crystal, symmetry, system, method, shortest H-Ta distance [Å], distance of H from the nearest ideal N site (a vacated one) [Å]
Ta4N3, No. 139, "V_N–H complex, lowest-energy N site, H coordinated to 6 Ta", r2SCAN, 2.07, 0.00